## H-terminated Si(110) (one H per top Si atom) with 0.8 H per nm² replaced by I, removal of one surface atom as SiI(g), 1.25 nm² cell
HSE06//r2SCAN+rVV10 results
remark: not checked against measurements; an upper bound
removal energy (at the easiest site found, with any ligands taken from the surface): 5.44 eV

## GaN(10-10), with one OH on each top Ga and one H on each top N, after adsorbing 6.1 HF per nm², removal of one surface atom as NH3(g), 0.99 nm² cell
RPBE//r2SCAN+rVV10 results
remark: not checked against measurements; a rebuilt layer, which a real surface needn't reach; an upper bound
removal energy (at the easiest site found, with any ligands taken from the surface): 0.84 eV

## Si0.5Ge0.5(100) with the buckled-dimer p(2×2) reconstruction, originally bare, with an adsorbed H density of 13.1 atoms nm⁻², removal of one surface atom as GeH4(g), 1.23 nm² cell
HSE06//r2SCAN+rVV10 results
remark: not checked against measurements; a rebuilt layer, which a real surface needn't reach; an upper bound; one random arrangement of the alloy
removal energy (at the easiest site found, with any ligands taken from the surface): 0.46 eV

## S-covered Ge(100) at 9.4 S atoms/nm², starting from the clean p(2×2) buckled-dimer surface, removal of one surface atom as Ge(g), 1.28 nm² cell
rev-vdW-DF2//r2SCAN+rVV10 results
remark: not checked against measurements; a rebuilt layer, which a real surface needn't reach; an upper bound
removal energy (at the easiest site found, with any ligands taken from the surface): 4.69 eV

## F-adsorbed Rh(111) (θ = 5.4 F/nm², initially adsorbate-free surface), removal of one surface atom as Rh(g), 0.75 nm² cell
r2SCAN+rVV10 results
remark: not checked against measurements; an upper bound; r2SCAN+rVV10's magnetism here may be an artefact
removal energy (at the easiest site found, with any ligands taken from the surface): 6.33 eV

## F-adsorbed Au(111) (θ = 4.6 F/nm², initially adsorbate-free surface), removal of one surface atom as Au(g), 0.87 nm² cell
rev-vdW-DF2//r2SCAN+rVV10 results
remark: not checked against measurements; an upper bound
removal energy (at the easiest site found, with any ligands taken from the surface): 3.62 eV

## initially bare 4H-SiC(11-20), after adsorbing 7.5 HBr per nm², removal of one surface atom as CBr4(g), 1.07 nm² cell
HSE06//r2SCAN+rVV10 results
remark: not checked against measurements; an upper bound
removal energy (at the easiest site found, with any ligands taken from the surface): 10.05 eV

## HF/α-Al2O3(1-102) adsorption system (4.1 molecules nm⁻², initially clean surface), removal of one surface atom as H2O(g), 1.22 nm² cell
r2SCAN+rVV10 results
remark: not checked against measurements; an upper bound
removal energy (at the easiest site found, with any ligands taken from the surface): 2.60 eV